Simulation summary

Task: estimate the r2SCAN meta-GGA result for N diffusion in bulk Rh (remark: this method missed its lab check).
Answer: migration barrier of the interstitial N 1.24 eV